We ran r2SCAN+rVV10 on initially bare Rh(100), after adsorbing 3.5 N per nm² (1.15 nm² cell) (remark: from a provisional projection; its electronic state is in doubt) and found that its back-bond strength as mean ICOHP before modification, Rh–Rh bonds that stay intact at surface Rh bonding to 1 added N is -1.33 eV and its post-modification mean ICOHP of surviving Rh-Rh back bonds at surface Rh bonded to 1 added N is -1.14 eV.